Crystal	Case	Functional	Remark	Isotropic ¹¹⁹Sn hyperfine coupling a [MHz]	Axial ¹¹⁹Sn hyperfine coupling b (A∥ = a + 2b) [MHz]
rutile stannic oxide	Al on the Sn site, charge 0, spin 1/2, about C2v symmetry, nucleus: Sn with 6 O at 2.03 to 2.21 Å, 2.21 Å from the atom with the most spin, mean of 2 alike	DD-PBE0 on HSE06 geometries	the isotropic part lacks core polarization	112	6.32